## Sr2Mn2OTe2F2 (space group No. 139)
r2SCAN+rVV10 results
mean atomic volume: 19.8 Å³ per atom